Computed values

compound  symmetry  system  functional  remark  surface energy [J/m2]
ordered Mg$_{0.25}$Cd$_{0.5}$Zn$_{0.25}$S (11$\bar{2}$0)  P3m1, #156  6.0 Å film  PET-OMAD-S (machine-learned potential)  -  0.4
Sr$_{2}$ScVO$_{6}$ (100)  I4/m, #87  5.5 Å film  DFT-LDA  doubtful: it includes the strain energy of another functional's geometry  1.2
ordered In$_{0.75}$Ga$_{0.25}$Te (010)  P$\bar{1}$, #2  7.0 Å film  rev-vdW-DF2  doubtful: it includes the strain energy of another functional's geometry  0.5
HfSnO$_{4}$ (100)  C2/m, #12  15.8 Å film  r²SCAN  -  1.4
PdNiGe2  Pmn21  (100) surface, 3.5 Å film  r²SCAN  -  1.2
Sc3AlN4  C2/m  (010) surface, 7.7 Å film  BLYP  doubtful: it includes the strain energy of another functional's geometry  2.5
TaCu  P-6m2  (11-20) surface, 7.0 Å film  PET-MAD-S 1.6 (machine-learned potential)  -  2.0
NbGe$_{2}$ (001)  I4/mmm, #139  17.0 Å film  SevenNet-0 (machine-learned potential)  -  0.7
ordered AlP$_{0.2}$As$_{0.8}$ (100)  I$\bar{4}$, #82  8.9 Å film  GGA-PBEsol  -  1.4
wurtzite CdS  P63mc  (11-20) surface, 4.1 Å film  PET-MAD-S 1.6 (machine-learned potential)  -  0.4
ordered Zr$_{0.2}$Ti$_{0.8}$N (110)  I4/mmm, #139  4.3 Å film  PET-MAD-S 1.6 (machine-learned potential)  -  1.5
VO$_{2}$(R)  -  (100) slab, 9.1 Å film  DFT-LDA  doubtful: it includes the strain energy of another functional's geometry  1.0